Simulation summary

B1 AlN, C incorporated on the N sublattice, 1-in-27 replacement; PBE (remark: doubtful: the moment doesn't fit the electron count, so bands are partly filled on this k-mesh); total spin moment ms of the cell 0.793 Bohr magnetons; largest on-site spin moment 0.201 Bohr magnetons